Computed values

ωB97X-D3(BJ) predicts that the formation of RhH(SH)Cl3 from RhCl3 and H2S by gas-phase oxidative addition has a second reactant's reacting S–H bond length of 1.34 Å, a BO_Mayer(S–H) of the reacting bond in reactant 2 of 0.99 and a Hirshfeld charge at the S center of the second reactant of -0.13 e.